Calculated properties

Q: What does DFT-HSE06 give for InTeSe (No. 14)?
A: The calculated layer band gap is 2.06 eV.

Task: estimate the r2SCAN+rVV10 with HSE06 band edges result for a Li substitutional on Cd (LiCd) in ordered Hg0.25Cd0.75Se (No. 215) (remark: further charges may be stable).
Answer: transition level above valence band (+1/-1) 0.06 eV and transition level below conduction band (+1/-1) 1.01 eV

Q: What does DFT-HSE06 give for an Al–P defect pair (AlSi–PSi) in zircon (ZrSiO4)?
A: The net spin moment (charge +1) is 1 μB, the net spin moment (charge 0) is 0 μB and the net spin moment (charge -2) is 0 μB.

Q: What does r2SCAN+rVV10 with HSE06 band edges give for ZrMo2O8 (No. 12) (remark: only lower bounds)?
A: The n type limit below conduction band is 0.19 eV.

Task: estimate the DFT-HSE06 result for a random mixed crystal of GdxY1−xNbO4 (x = 0.625) (No. 15).
Answer: calculated band gap 5.24 eV

Task: estimate the r2SCAN+U result for the (110) face of SrNi2Fe(PO4)3 (No. 74) (outermost layer half a plane of Fe, subsurface O).
Answer: outer atoms move out from slab middle (Fe) -0.48 Å

Q: What does DFT-r2SCAN give for the (10-11) face of Rh (No. 194) (outermost layer half a plane of Rh, subsurface Rh and Rh)?
A: The surface energy is 2.44 J/m².

Q: What does r2SCAN with HSE06 band edges give for a B vacancy defect (VB) in MgB2C2 (No. 64) (site 8f at 0 0.09 0.22) (remark: further charges may be stable)?
A: The emission width at 300 K (electron capture at charge 0) is 0.40 eV.

Q: What does r2SCAN with HSE06 band edges give for a Zr antisite on the Sr site (ZrSr) in SrZr(PO4)2 (No. 2) (in the growth that favours it most) (remark: further charges may be stable)?
A: The formation energy with Fermi level in mid gap is 1.19 eV.

Task: estimate the r2SCAN with HSE06 band edges result for the Er self-interstitial (Er_i) in NdEr3S6 (No. 11) (in the growth that favours it most) (remark: further charges may be stable).
Answer: formation energy with Fermi level at valence band top (charge +3) -2.76 eV

Task: estimate the r2SCAN+rVV10 result for the (1110) face of ordered Mg0.4Cd0.6Se (No. 119) (outermost layer Mg2Cd3Se5, subsurface Mg2Cd3Se5).
Answer: surface energy 0.54 J/m²

Task: estimate the DFT-r2SCAN result for the (021) face of LaBiO4 (No. 15) (outermost layer half a plane of O, subsurface O, half a plane of O and O).
Answer: outer atoms move out from slab middle (O) -1.22 Å

Task: estimate the r2SCAN with HSE06 band edges result for O vacancy in Pb3ZrTi2O9 (Pmm2) (site 1d at 0.5 0.5 0.11).
Answer: unpaired electrons (charge +2) 0.00 and unpaired electrons (charge +1) 1

Task: estimate the r2SCAN with HSE06 band edges result for a Sr substitutional on K (SrK) in K2GeF6 (No. 164) (in the growth that favours it most).
Answer: formation energy with Fermi level at valence band top (charge +1) -5.08 eV and formation energy with Fermi level at valence band top (charge -1) 9.00 eV

Task: estimate the DFT-r2SCAN result for the (10-11) face of Laves phase U2Fe3Ge (No. 194) (outermost layer U, subsurface UFe and, on the other side, outermost layer 2 Fe, subsurface Ge).
Answer: mean surface energy 1.84 J/m² and mean tensile surface stress averaged over directions 0.5 N/m

Task: estimate the DFT-HSE06 result for a H interstitial (H_i) in Sr2Zn2O2SeS (No. 156).
Answer: transition level above valence band (+1/-1) 2.48 eV and transition level below conduction band (+1/-1) 0.62 eV

Task: estimate the r2SCAN+rVV10 with HSE06 band edges result for the S self-interstitial (S_i) in ordered SrSe0.75S0.25 (No. 166) (in the growth that favours it most) (remark: further charges may be stable).
Answer: formation energy with Fermi level in mid gap 1.48 eV

Q: What does DFT-HSE06 give for a random mixed crystal of (BixTb1−x)2S3 (x = 0.75) (No. 62) (remark: 4f levels left out)?
A: The calculated band gap is 2.15 eV.

Task: estimate the DFT-r2SCAN result for a Si–vacancy defect pair (SiY–VY) in cubic Y2O3 (remark: the host may rearrange around Si_Y–v_Y(+1)).
Answer: binding energy (positive if they attract) (Si_Y(+1) + v_Y(0) → Si_Y–v_Y(+1)) 1.38 eV

Task: estimate the DFT-r2SCAN result for B on Ge's site next to interstitial O in diamond-cubic Ge (Fd-3m).
Answer: binding energy (positive if they attract) (B_Ge(-1) + O_i(0) → B_Ge–O_i(-1)) 0.98 eV

Task: estimate the DFT-r2SCAN result for the (010) face of Sr2W2N5 (No. 12) (outermost layer Sr2W2N5, subsurface Sr2W2N5).
Answer: tensile surface stress averaged over directions 1.5 N/m

Q: What does r2SCAN+rVV10 give for the (101) face of BaBAsS4 (No. 62) (outermost layer S, subsurface 2 S)?
A: The outer atoms move out from slab middle (S) is 0.02 Å.

Q: What does DFT-r2SCAN give for the (111) face of NiCu3 (No. 221) (outermost layer NiCu3, subsurface NiCu3)?
A: The work function is 4.89 eV.

Task: estimate the DFT-r2SCAN result for a H–H defect pair (H_i–H_i) in A-La2O3.
Answer: metastable transition level above valence band (-1/-2) 1.67 eV